{"compound": "GaBAs2", "space_group": "R3m", "system": "ε_[0001] = +1.5%, uniaxial", "method": "r²SCAN", "volume [Å³/atom]": 18.3}
{"compound": "HfAlB4", "space_group": "Pmmm", "method": "DFT-LDA", "volume [Å³/atom]": 8.9}